Simulation summary

Task: estimate the DFT-r2SCAN result for LiRaBS3 [P21/c].
Answer: volume 22.7 Å³/atom